## InP doped with calcium to a concentration of 1.2×10¹⁵ cm⁻³ at a strain of +0.52%
VASP (r²SCAN) results
remark: the next with an even envelope
splitting to the next level: 21.9 meV

## GaAs with 1.1×10¹⁵ cm⁻³ Zn at +0.27% strain
VASP (r²SCAN) results
remark: the next with an even envelope
splitting to the next level: 11.0 meV

## Si with 7×10¹³ cm⁻³ B at +0.48% strain
VASP (PBEsol) results
remark: the next with an even envelope
splitting to the next level: 25.6 meV

## GaP doped with beryllium to a concentration of 6×10¹⁵ cm⁻³ at a strain of +0.6%
VASP (PBEsol) results
remark: the next with an even envelope
splitting to the next level: 31.3 meV

## InP with 2×10¹⁶ cm⁻³ Mg at +0.6% strain
VASP (r²SCAN) results
remark: the next with an even envelope
splitting to the next level: 23.6 meV

## InP containing 5×10¹³ Zn atoms/cm³ and strained by +0.6%
VASP (r²SCAN) results
remark: the next with an even envelope
splitting to the next level: 27.8 meV

## silicon strained by +0.1% and containing 9×10¹⁴ arsenic atoms per cm³
VASP (PBEsol) results
remark: the next with an even envelope
splitting to the next level: 6.18 meV

## silicon strained by −0.55% and containing 3×10¹⁴ phosphorus atoms per cm³
VASP (PBEsol) results
remark: the next with an even envelope
splitting to the next level: 4.66 meV

## InP containing 1×10¹³ Cd atoms/cm³ and strained by +0.5%
effective-mass theory with HSE06 parameters and dopant level results
remark: the next with an even envelope
splitting to the next level: 24.3 meV